Simulation summary

Q: What does optB88-vdW on rev-vdW-DF2 geometries give for an ordered monolayer of the phosphonic acid C6H2F5O3P (R-PO(OH)2 → RPO3H* + ½ H2, R = pentafluorophenyl) on bare W(110) (3.54 molecules per nm², 2 per cell) (remark: not checked against measurements)?
A: The monolayer formation energy per molecule from the uncoated substrate and the vapor (negative values favorable) is -3.24 eV.

Task: estimate the optB88-vdW on rev-vdW-DF2 geometries result for an ordered monolayer of the carboxylic acid C12H22O2 (R-COOH → RCOO* + H*, R = undec-10-enyl, H* on a surface anion) on bare TiO2(110) in the rutile structure (2.61 molecules per nm², 1 per cell) (remark: not checked against measurements; sensitive to the slab's thickness).
Answer: monolayer formation energy per molecule from the uncoated substrate and the vapor (negative values favorable) -2.92 eV

Q: What does optB88-vdW on rev-vdW-DF2 geometries give for an ordered monolayer of the silanetriol C6H8O3Si (O-H* + R-Si(OH)3 → O-Si(OH)2R* + H2O, R = phenyl) on hydroxylated monoclinic ZrO2(-111), with 4.5 bridging OH per nm² (4.51 molecules per nm², 2 per cell) (remark: not checked against measurements; the silanes aren't cross-linked; includes a rearrangement of the surface)?
A: The monolayer formation energy per molecule from the uncoated substrate and the vapor (negative values favorable) is -1.57 eV.

Q: What does optB88-vdW on rev-vdW-DF2 geometries give for an ordered monolayer of the carboxylic acid C13H26O2 (R-COOH → RCOO* + ½ H2, R = dodecyl) on bare (111)-oriented iridium surface (4.49 molecules per nm², 2 per cell) (remark: not checked against measurements; a thicker slab probably binds a little more strongly)?
A: The monolayer formation energy per molecule from the uncoated substrate and the vapor (negative values favorable) is -2.23 eV.

Q: What does BEEF-vdW on rev-vdW-DF2 geometries give for an ordered monolayer of the carboxylic acid C8H8O2 (R-COOH → RCOO* + ½ H2, R = benzyl) on bare Ag(111) (3.47 molecules per nm², 1 per cell) (remark: not checked against measurements)?
A: The monolayer formation energy per molecule from the uncoated substrate and the vapor (negative values favorable) is -0.41 eV and the φ (uncoated substrate) is 4.68 eV.

Q: What does r2SCAN+rVV10 on rev-vdW-DF2 geometries give for an ordered monolayer of the thiol C6H6S (R-SH → RS* + H*, R = phenyl, H* on a surface anion) on bare tetragonal SrTiO3(001), TiO2-ended (4.95 molecules per nm², 3 per cell) (remark: not checked against measurements; not every molecule is bonded to the surface; protons moved, so the layer isn't quite the equation's product)?
A: The monolayer formation energy per molecule from the uncoated substrate and the vapor (negative values favorable) is -1.34 eV.

Task: estimate the optB88-vdW on rev-vdW-DF2 geometries result for an ordered monolayer of the thiol C12H10S (R-SH → RS* + ½ H2, R = biphenyl-4-yl) on bare (111)-oriented aluminum surface (3.63 molecules per nm², 1 per cell) (remark: not checked against measurements; a thicker slab binds a little more weakly).
Answer: monolayer formation energy per molecule from the uncoated substrate and the vapor (negative values favorable) -2.12 eV

Q: What does r2SCAN+rVV10 on rev-vdW-DF2 geometries give for an ordered monolayer of the silanetriol C6H8O3Si (O-H* + R-Si(OH)3 → O-Si(OH)2R* + H2O, R = phenyl) on hydroxylated wurtzite ZnO(0001), with 5.6 bridging OH per nm² (3.7 molecules per nm², 2 per cell) (remark: not checked against measurements; the polar slab has an unscreened field; the silanes aren't cross-linked; protons moved, so the layer isn't quite the equation's product; includes a rearrangement of the surface)?
A: The monolayer formation energy per molecule from the uncoated substrate and the vapor (negative values favorable) is -1.95 eV.